Computed values

Compound; Space group; System; Method; Remark; Result; measured
A15 V₃Ge; Pm3̄n; Ca substitutional on vanadium, 1 out of 24; r²SCAN+SOC; doubtful: it includes the strain energy of another functional's geometry; substitution energy 3.34 eV; -
SrPt₂CuGa (100); I4̄m2; 4.2 Å slab; PBEsol+SOC; -; average DOS within approximately ±0.2 eV of the Fermi level 0.450 states/eV per atom; -
Ni₃Sn₄; R3̄m; -; DFT-LDA; doubtful: it includes the strain energy of another functional's geometry; formation enthalpy -0.13 eV per atom; Ni3Sn4 (phase not stated): formation enthalpy = -168 kJ/mol, or -0.249 eV/atom (298 K, nominal composition Ni0.42Sn0.58, tin solution calorimetry)
Ta4InC2As; P-6m2; -; r²SCAN+SOC; -; average DOS within approximately ±0.4 eV of the Fermi level 0.362 states/eV per atom; -
NaAsS₂ (001); C2/c; 5.5 Å slab; GGA-PBEsol; -; electron affinity (EA) 4.25 eV; -
CrIr (100); Cmmm; 5.7 Å slab; PBEsol+DMFT; -; "largest screened d-shell local moment in the paramagnetic phase 3.246 μB; max. instantaneous d moment 3.613 μB"; -
Au₃Zn₇Cu; Cm; -; r²SCAN; -; formation enthalpy -0.16 eV per atom; -
Sc₃Zn₈Al; R3m; Si substitutional on Al, 1 out of 4; SG4; doubtful: it includes the strain energy of another functional's geometry; substitution energy 0.51 eV; -